Computed values

At the ωB97X-D3(BJ) level, an intermediate of the gas-phase ligand exchange Ru(MeCp)2 + AlCl3 → Ru(MeCp)Cl + Al(MeCp)Cl2 (singlet, with both the old and the new bonds) shows a Ru-C distance (bond that the reaction breaks) of 2.35 Å, a Ru-C Mayer bond order (bond that the reaction breaks) of 0.81, a Al-Cl distance (bond that the reaction breaks) of 2.19 Å, a Al-Cl Mayer bond order (bond that the reaction breaks) of 0.77, a Ru-Cl distance (bond that the reaction forms) of 2.45 Å and a Ru-Cl Mayer bond order (bond that the reaction forms) of 0.49.
According to ωB97X-D3(BJ), an intermediate of the gas-phase protolysis Ru(C2H5)Cp(CO)2 + CH3CH(CH3)OH → Ru(CH3CH(CH3)O)Cp(CO)2 + C2H6 (singlet, in which the incoming O or N is bound to a CO's carbon, off the path) has a Ru-C distance (bond that the reaction breaks) of 2.58 Å, a Ru-C Mayer bond order (bond that the reaction breaks) of 0.25, a H-O distance (bond that the reaction breaks) of 2.37 Å, a H-O Mayer bond order (bond that the reaction breaks) of 0.00, a Ru-O distance (bond that the reaction forms) of 2.88 Å and a Ru-O Mayer bond order (bond that the reaction forms) of 0.00.
According to ωB97X-D3(BJ), the reactant complex of the gas-phase reaction Ru(C2H5)Cp(CO)2 + Si(OH)2(OSiH3)2 → Ru(OSi(OH)(OSiH3)2)Cp(CO)2 + C2H6 (singlet; second reactant: a molecular model of a geminal silanol; surface modeled: silica) has a Ru-C distance (bond that the reaction breaks) of 2.14 Å, a Ru-C Mayer bond order (bond that the reaction breaks) of 0.90, a H-O distance (bond that the reaction breaks) of 0.97 Å, a H-O Mayer bond order (bond that the reaction breaks) of 0.88, a Ru-O distance (bond that the reaction forms) of 3.86 Å and a Ru-O Mayer bond order (bond that the reaction forms) of 0.00.
According to ωB97X-D3(BJ), the gas-phase reaction Ru(C2H5)Cp(CO)2 + Si(NH2)(OSiH3)3 → Ru(NH2)Cp(CO)2 + Si(OSiH3)3(CH2CH3) (second reactant: a molecular model of an amino group on oxide; surface modeled: silicon oxynitride) has a Ru-C distance (reacting bond in the first reactant) of 2.13 Å, a Ru-C Mayer bond order (reacting bond in the first reactant) of 0.91, a Hirshfeld charge on the Ru in the first reactant of 0.33 e, a Si-N distance (reacting bond in the second reactant) of 1.70 Å, a Si-N Mayer bond order (reacting bond in the second reactant) of 1.31 and a Hirshfeld charge on the Si at the reaction site in the second reactant of 0.58 e.
According to ωB97X-D3(BJ), an intermediate of the gas-phase reaction Ru(C2H5)Cp(CO)2 + Si(OH)3(Si(OH)3) → Ru(Si(OH)3)(C2H5)(CO)2 + Si(OH)3(cyclo[CHCHCHCHCH]) (singlet, whose only reacting bonds are the old Ru-C and the new Ru-Si; second reactant: a molecular model of an oxygen vacancy, which is an Si-Si bond; surface modeled: silica) has a Ru-C distance (bond that the reaction breaks) of 2.18 Å, a Ru-C Mayer bond order (bond that the reaction breaks) of 0.89, a Si-Si distance (bond that the reaction breaks) of 3.11 Å, a Si-Si Mayer bond order (bond that the reaction breaks) of 0.04, a Ru-Si distance (bond that the reaction forms) of 2.45 Å and a Ru-Si Mayer bond order (bond that the reaction forms) of 0.68.
According to ωB97X-D3(BJ), the transition state of the gas-phase protolysis RuCp2 + CH3CH2OH → Ru(CH3CH2O)Cp + CpH (singlet path) has a Ru-C distance (breaking bond) of 2.23 Å, a Ru-C Mayer bond order (breaking bond) of 1.09, a H-O distance (breaking bond) of 1.32 Å, a H-O Mayer bond order (breaking bond) of 0.31, a Ru-O distance (forming bond) of 2.04 Å and a Ru-O Mayer bond order (forming bond) of 0.42.